Computed values

At the r²SCAN+rVV10 level, the reaction O-H* + O-ZnEt* → (O)2Zn* + C2H6 (later ligand exchange; following O-H* + ZnEt2 → O-ZnEt* + C2H6; the grafted Zn is bonded to two O of the surface) on amorphous InGaZnO4 with 6.9 OH groups per square nanometer (A = 1.16 nm² per surface cell) (remark: may be largely strain; one patch of a glass that a learned potential made) shows a zero-point correction to the reaction energy (to the separated products) of -0.02 eV.
According to LC-ωPBE-D3(BJ)/SMD//B3LYP-D4, the breaking of the Ge-O bond in a cluster model of SiGe oxide, Ge(OH)3-OSiH3, on reaction with HF in the aqueous phase (associative attack at 1 molar etchant, with 3 more water molecules included explicitly) (remark: this method missed its lab check; in ωB97M-V/SMD it lies below a neighboring minimum, so is no barrier from that side) has a Gibbs energy of the second transition state relative to the separated reactants (H transfer, 25 °C) of 21.8 kJ/mol.